DFT results

r²SCAN run on BaNaSb (P4/nmm) finished: density = 4.39 g/cm³, energy above the convex hull of competing phases = 21 meV per atom, cohesive energy = 2.94 eV/atom
VASP (PBEsol with hybrid band edges) run on Ge, doped with 10^18.9 cm⁻³ Al, grown at 400 °C finished: common logarithm of the number of holes per cubic centimeter = 18.90, acceptor depth = 0.00694 eV, chemical-potential supersaturation = -0.245 eV
r²SCAN run on V₄Rh₃InO₁₆ (P2/m) finished: computed band-gap energy = 1.08 eV
a learned potential (on structures that it relaxed and DFT didn't) run on Mg₃Dy (Fm-3m), ion: H, by: interstitial, directions: 3 finished: 3D migration barrier of interstitial H (machine-learning potential) = 0.33 eV
r²SCAN run on (111) Pd₂MgSb surface (Fm-3m) finished: surface energy σ = 0.97 J m⁻²
r2SCAN+rVV10 run on cesium metaborate (C2) finished: formation energy from the elements = -2.37 eV/atom; vs experiment: CsBO2 (R-3c): formation enthalpy -972 kJ/mol, or -2.519 eV/atom (298 K)
r²SCAN run on Nb₂CuLiS₄ (R-3m) finished: weighted surface energy γ̄ (Wulff shape) = 0.92 J m⁻², relative area of the most exposed facet family in the Wulff construction = 47 %, equilibrium morphology flatness = 1.74, 5 nm particle formation energy = -1.055 eV/atom
r²SCAN run on GaZnNaF₆ (Pc) finished: density = 4.15 g/cm³, energy above the convex hull of competing phases = 21 meV per atom, cohesive energy = 4.02 eV/atom